Computed values

Formula	Case	Functional	Remark	Result
gallium zinc oxide (amorphous, 1 Ga per 5 Zn)	O atom (bonded to 4 Zn; 3.85 Å from the defect) at an O vacancy holding one H (charge -1; as H on metal; the missing O was bonded to 1 Ga and 3 Zn; nearest metals Zn at 1.6 Å, Zn at 2.2 Å, Zn at 2.2 Å, Ga at 2.3 Å and Zn at 3.3 Å)	LAK on r2SCAN geometries	such values missed their lab check; a learned potential made the glass; it may ionize in a larger cell; metals trap two of the electrons, and in HSE06 such forms are almost never as stable as charge +1; the sign means little, as η is near 1	C_Q (e²qQ/h) of ¹⁷O -1.54 MHz
amorphous Ga-Zn oxide (Ga:Zn = 2:1)	O atom (bonded to 3 Ga; 2.83 Å from the defect) at an O vacancy (charge 0; the missing O was bonded to 2 Ga and 1 Zn; nearest metals Zn at 1.5 Å, Ga at 1.6 Å, Ga at 1.8 Å, Ga at 3.1 Å and Ga at 3.3 Å)	HSE06 on r2SCAN geometries	such values missed their lab check; a learned potential made the glass	C_Q (e²qQ/h) of ¹⁷O 5.57 MHz
non-crystalline In–Ga–Zn oxide with [In]:[Ga]:[Zn] = 2:3:1	O atom (neighbours Ga at 1.82 Å (which has 4 O), Ga at 1.93 Å (5 O), In at 2.19 Å (5 O), Zn at 2.31 Å (5 O); 2.58 Å from the defect) at an O vacancy (charge +2; the missing O was bonded to 2 In, 1 Ga and 1 Zn; nearest metals In at 2.3 Å, Zn at 2.3 Å, In at 2.9 Å, Ga at 2.9 Å and Ga at 3.4 Å)	HSE06 on r2SCAN geometries	such values missed their lab check; a learned potential made the glass	C_Q (e²qQ/h) of ¹⁷O -3.21 MHz; η_Q 0.70
non-crystalline In–Ga–Zn oxide with [In]:[Ga]:[Zn] = 4:1:1	O atom (bonded to 3 In and 1 Ga; 3.39 Å from the defect) at interstitial H (charge +1; as a hydroxyl; nearest metals Ga at 2.3 Å, Ga at 2.6 Å, In at 2.7 Å, Zn at 3.2 Å and In at 3.2 Å)	r2SCAN	such values missed their lab check; a learned potential made the glass	C_Q (e²qQ/h) of ¹⁷O -2.12 MHz; η_Q 0.45
non-crystalline In–Ga–Zn oxide with [In]:[Ga]:[Zn] = 1:2:1	O atom (bonded to 1 In and 2 Ga; 3.56 Å from the defect) (the higher in coupling of 2 such) at an O vacancy holding two H (charge +2; as one H on metal and a hydroxyl; the missing O was bonded to 1 In, 1 Ga and 1 Zn; nearest metals Zn at 1.9 Å, Ga at 2.1 Å, In at 2.9 Å, Ga at 3.3 Å and Ga at 3.3 Å)	r2SCAN	such values missed their lab check; a learned potential made the glass	C_Q (e²qQ/h) of ¹⁷O 5.12 MHz; η_Q 0.65
non-crystalline In–Ga–Zn oxide with [In]:[Ga]:[Zn] = 1:1:4	O atom (bonded to 1 In and 2 Zn; 3.64 Å from the defect) at an O vacancy with one H 3.6 Å away (charge -1; as H on metal; the missing O was bonded to 2 In and 2 Zn; the metals nearest to the vacant site are In at 1.8 Å, In at 2.1 Å, Zn at 2.3 Å, Zn at 2.4 Å and In at 3.5 Å)	LAK on r2SCAN geometries	such values missed their lab check; a learned potential made the glass; it may ionize in a larger cell; metals trap two of the electrons, and in HSE06 such forms are almost never as stable as charge +1	C_Q (e²qQ/h) of ¹⁷O 4.04 MHz
a-InGaZnO4 (low density, 5.24 g/cc)	O atom (bonded to 1 In and 2 Ga; 2.70 Å from the defect) at an O vacancy (charge +2; the missing O was bonded to 1 In, 1 Ga and 1 Zn; nearest metals Zn at 1.8 Å, In at 2.3 Å, Ga at 2.5 Å, Ga at 3.5 Å and In at 4.0 Å)	r2SCAN	such values missed their lab check; a learned potential made the glass; includes a lasting rearrangement of the glass	C_Q (e²qQ/h) of ¹⁷O 4.52 MHz; η_Q 0.52
non-crystalline In–Ga–Zn oxide with [In]:[Ga]:[Zn] = 3:2:1	O atom (bonded to 2 In, 1 Ga and 1 Zn at 1.83 to 2.37 Å), undefected host, quenched structure no. 8	LAK on r2SCAN geometries	such values missed their lab check; a learned potential made the glass	C_Q (e²qQ/h) of ¹⁷O 3.38 MHz
non-crystalline In–Ga–Zn oxide with [In]:[Ga]:[Zn] = 1:3:6	O atom (bonded to 1 Ga and 3 Zn; 3.21 Å from the defect) at an O vacancy (charge 0; the missing O was bonded to 1 Ga and 3 Zn; nearest metals Ga at 1.6 Å, Zn at 1.6 Å, Zn at 2.1 Å, Zn at 2.4 Å and Ga at 3.4 Å)	r2SCAN	such values missed their lab check; a learned potential made the glass	C_Q (e²qQ/h) of ¹⁷O 2.70 MHz; η_Q 0.54
indium zinc oxide (amorphous, 2 In per 1 Zn)	O atom (bonded to 3 In at 2.07 to 2.20 Å), undefected host, quenched structure no. 5	r2SCAN with semicore states	such values missed their lab check; a learned potential made the glass; the sign means little, as η is near 1	C_Q (e²qQ/h) of ¹⁷O -3.24 MHz
indium gallium oxide (amorphous, 2 In per 1 Ga)	O atom (bonded to 2 In and 1 Ga; 2.49 Å from the defect) at interstitial H (charge -1; as H on metal; nearest metals In at 1.8 Å, In at 2.0 Å, In at 2.1 Å, Ga at 3.2 Å and In at 3.5 Å)	r2SCAN	such values missed their lab check; a learned potential made the glass; usually not the lowest form at this charge	C_Q (e²qQ/h) of ¹⁷O 4.14 MHz; η_Q 0.81
indium zinc oxide (amorphous, 1 In per 2 Zn)	O atom (bonded to 4 Zn; 3.12 Å from the defect) at an O vacancy (charge 0; the missing O was bonded to 1 In and 2 Zn; nearest metals Zn at 1.6 Å, Zn at 1.6 Å, In at 1.9 Å, Zn at 3.3 Å and Zn at 3.4 Å)	LAK on r2SCAN geometries	such values missed their lab check; a learned potential made the glass	C_Q (e²qQ/h) of ¹⁷O -3.23 MHz
indium gallium oxide (amorphous, 1 In per 2 Ga)	O atom (bonded to 3 Ga; 3.31 Å from the defect) at interstitial H (charge -1; as H on metal; nearest metals In at 1.8 Å, In at 1.9 Å, Ga at 2.6 Å, Ga at 3.0 Å and Ga at 3.1 Å)	LAK on r2SCAN geometries	such values missed their lab check; a learned potential made the glass; usually not the lowest form at this charge; includes a lasting rearrangement of the glass	C_Q (e²qQ/h) of ¹⁷O 4.81 MHz
non-crystalline In–Ga–Zn oxide with [In]:[Ga]:[Zn] = 10:1:1	O atom (bonded to 3 In; 3.95 Å from the defect) at interstitial H (charge -1; as a hydroxyl; nearest metals Ga at 2.7 Å, Zn at 2.7 Å, In at 2.8 Å, In at 3.0 Å and In at 3.2 Å)	LAK on r2SCAN geometries	such values missed their lab check; a learned potential made the glass; it may ionize in a larger cell; metals trap two of the electrons, and in HSE06 such forms are almost never as stable as charge +1; includes a lasting rearrangement of the glass	C_Q (e²qQ/h) of ¹⁷O 4.21 MHz
gallium zinc oxide (amorphous, 1 Ga per 1 Zn)	O atom (neighbours Ga at 1.81 Å (which has 4 O), Zn at 1.91 Å (4 O), Zn at 1.96 Å (4 O); 2.28 Å from the defect) at an O vacancy (charge +2; the missing O was bonded to 2 Ga and 1 Zn; nearest metals Ga at 2.0 Å, Ga at 2.1 Å, Zn at 2.1 Å, Ga at 2.2 Å and Ga at 3.2 Å)	LAK on r2SCAN geometries	such values missed their lab check; a learned potential made the glass; includes a lasting rearrangement of the glass; the sign means little, as η is near 1	C_Q (e²qQ/h) of ¹⁷O 4.41 MHz; η_Q 0.97
amorphous In-Ga-Zn oxide (In:Ga:Zn = 1:4:1)	O atom (bonded to 3 Ga; 2.36 Å from the defect) at an O vacancy (charge +2; the missing O was bonded to 3 Ga; nearest metals Ga at 1.7 Å, Ga at 2.3 Å, Ga at 2.3 Å, Ga at 3.4 Å and Ga at 3.6 Å)	HSE06 on r2SCAN geometries	such values missed their lab check; a learned potential made the glass	C_Q (e²qQ/h) of ¹⁷O 5.52 MHz